Simulation summary

PBEsol run on AgPt2Se4 in I4_1/amd, tetragonal finished: a-axis length = 7.563 Å, c = 10.66 Å
PBEsol run on potassium niobium oxide in P4mm, tetragonal, Co_Nb defect, doped with 16.7% cobalt finished: a-axis length = 3.972 Å, c = 3.929 Å, mean distance between the dopant and its 6 nearest neighbours = 1.884 Å, volume change per atom = -3.144 %
r²SCAN run on Pd4La3Ge4 in C2/m, monoclinic finished: a-axis length = 6.111 Å, unit-cell edge length b = 25.16 Å, c = 4.258 Å
r²SCAN run on NiRu3W2 in P1, triclinic finished: a-axis length = 2.721 Å, unit-cell edge length b = 4.679 Å, c = 7.125 Å, density = 14.47 g cm⁻³, average nearest-neighbor distance = 2.623 Å, mean separation ⟨d⟩ between nickel and its 12 closest neighbors = 2.695 Å
HSE06 run on AlIn2As3 in P6_3mc, hexagonal finished: a-axis length = 4.207 Å, c = 20.78 Å, density = 5.019 g cm⁻³, average nearest-neighbor distance = 2.549 Å, minimum interatomic distance = 2.465 Å
r²SCAN run on bismuth indate in R3c, rhombohedral, Ga_In defect, 1 out of 8 finished: a-axis length = 5.824 Å, c = 14.54 Å, mean distance between the dopant and its 6 nearest neighbours = 2.050 Å, volume change per atom = -1.784 %
PBEsol run on thortveitite-type indium germanate in C2/m, monoclinic, Co_In defect, 1 out of 6 finished: a-axis length = 6.607 Å, unit-cell edge length b = 8.757 Å, c = 4.925 Å
r²SCAN run on ZnPdY in P31m, trigonal, Hf_Y defect, 1 out of 9 finished: a-axis length = 7.245 Å, c = 3.803 Å, mean distance between the dopant and its 11 nearest neighbours = 2.981 Å, volume change per atom = -1.593 %